Formula & System & Method & Remark & C_Q(¹¹⁵In) [MHz] \\
\hline
amorphous InGaZnO4 (cooled at 270 K/ps) & In atom (bonded to 6 O; 2.71 Å from the defect) at interstitial H (charge -1; as a hydroxyl; nearest metals Zn at 2.2 Å, Zn at 2.3 Å, In at 2.5 Å, In at 2.6 Å and In at 2.7 Å) & LAK on r2SCAN geometries & such values missed their lab check, which had only other elements; a learned potential made the glass; metals trap two of the electrons, and in HSE06 such forms are almost never as stable as charge +1; includes a lasting rearrangement of the glass & -145 \\